Calculated properties

- Na$_{8}$SeO$_{3}$ in Pm$\bar{3}$m, cubic: DFT (PBEsol) (remark: doubtful: the cell and its end members may not have kept one structure) excess enthalpy over a mechanical mixture of Fm$\bar{3}$m Na$_{2}$O and Fm$\bar{3}$m Na$_{2}$Se 94.56 meV atom⁻¹